La2Au4Ga3Sb (P-4m2), neutral Ga-on-La antisite, 30-atom cell | HISS | density of states within about 0.4 eV of the Fermi level 0.351 states/eV per atom
Sr2MgBi2(100) surface (Cmc2_1, No. 36), film thickness 9.7 Å | HSE06 hybrid DFT | calculated smallest direct gap 0.713 eV
Cu2LaSbO2SSe (Imm2) | DFT (PBEsol) | mean electron effective mass 0.37 m_e
ordered Pb3CdSe0.5Te3.5 (Pm, No. 6) | DD-RSH-CAM | calculated widest gap near the Fermi level 0.706 eV | calculated gap between filled and empty levels 0.706 eV
Ag5Se2S (Imm2) | OFR2 | calculated band gap 0.0 eV
Heusler ScCu2Ga(110) surface, film thickness 10.8 Å | WC (remark: doubtful: it includes the strain energy of another functional's geometry) | surface energy 1.8 J/m2
RhPd3As8 (R-3, No. 148), Au-for-Pd substitution, 1 of 6 replaced | MS0 | density of states within about 0.4 eV of the Fermi level 0.251 states/eV per atom
SrCo4O8 (R-3m), neutral O vacancy (site 2 of 2), 26-atom cell | DFT (PBEsol) | density of states within about 0.4 eV of the Fermi level 0.769 states/eV per atom | spin polarisation near the Fermi level -45.18 % | net spin moment of the cell 3.975 μB | largest spin moment on one atom 0.444 μB
LaTiGe3 (P6_3/mmc, No. 194), neutral B interstitial, periodic cell with 30 atoms | r2SCAN meta-GGA | density of states within about 0.4 eV of the Fermi level 0.377 states/eV per atom
RhCoAl2 (Fm-3m, No. 225) | SevenNet-l3i5 (machine-learned potential) | shear modulus (Hill average) 66.60 GPa | Young's modulus (Hill average) 180.4 GPa | elastic constant C11 269.6 GPa | elastic constant C12 174.3 GPa | elastic constant C44 83.37 GPa | Poisson's ratio (Hill average) 0.354
Sr4YSe5 (I4/m, No. 87), Hf-for-Sr substitution, 1 of 16 replaced | optB88-vdW | density of states within about 0.4 eV of the Fermi level 0.262 states/eV per atom
Ag2GaAl4(11-20) surface (R-3m, No. 166), film thickness 4.5 Å | DFT-LDA (remark: doubtful: it includes the strain energy of another functional's geometry) | surface energy 1.1 J/m2